compound & space group & system & theory & remark & log₁₀ D (D in m²/s) at 100 °C & log₁₀ D (D in m²/s) at 400 °C & log₁₀ D (D in m²/s) at 800 °C & diffusion E$_a$ (local Arrhenius slope, 400 °C) [eV] & log₁₀[D₀/(m² s⁻¹)] at 400 °C \\
\hline
Al2 Au1 & Fm$\bar{3}$m, cubic & diffusion of interstitial Br & PBEsol + harmonic transition-state theory on rescaled r²SCAN geometries and vibrations & not checked against measurements; the lowest interstitial has a host atom off its site, which may take a high barrier to reach; in the undisturbed crystal it would dissolve less, bind to vacancies much more strongly and perhaps move faster; the barrier differs much at the rougher settings that chose the path; most of the impurity would be trapped at vacancies, so a measured diffusivity would be lower; reaching this path from the most stable site may cost more & -14.8 & -11.5 & -9.9 & 0.56 & -7.3 \\
Rh1 Si1 & Pnma, orthorhombic & diffusion of interstitial Ar, at rest Ar takes a site of Si and pushes that atom out, in the fastest direction, along [010] & PBEsol + harmonic transition-state theory on rescaled r²SCAN geometries and vibrations & not checked against measurements; the small cell strains the interstitial, raising its energy; the small cell strains the saddle, raising its energy; one saddle of the network is mostly a move of host atoms, with an assumed prefactor; a lower path may have been missed; most of the impurity would be trapped at vacancies, so a measured diffusivity would be lower & -28.0 & -18.5 & -14.1 & 1.57 & -6.8 \\